Calculated properties

PBEsol ΔSCF on r2SCAN+rVV10 geometries predicts that an In atom (in C2H6InO3; bonded to 2 C, and to 2 O of the surface) of the adsorbed product of the step O-InMe2* + O3 → O-InMe(CH2-OOOH)* (earlier: InMe3 binds at O-H and loses Me as CH4) on hydroxylated bixbyite In2O3(111), with 3.4 bridging OH per nm² (coverage 0.56 per nm²) (remark: its lab check passed, but had no case like this; its calibration, in a metal, may not carry over; the product may have lower forms) has an EB(In 3d5/2) (adsorbate-free surface E_vac = 0, calibrated to one experimental line) of 449.18 eV.